Computed values

compound; symmetry; functional; band gap with spin-orbit coupling in HSE06 [eV]; spin splitting at the valence edge in HSE06 [meV]; linear coefficient of the valence edge's spin splitting in HSE06 [eV Å]; share of Rashba's pattern in the valence edge's spins in HSE06 [%]; share of the valence edge's spins on one axis in HSE06 [%]; overall share of the valence edge's spins on one axis in HSE06 [%]
Ba1 I6 K1 Mg1 Na1; Cc; HSE06 with spin-orbit coupling; 4.24; 10; 0.12; 35; 53; 53